DFT results

1. Ba5Ti2N6 in P-1: HSE06 net magnetization 0.00 μ_B/atom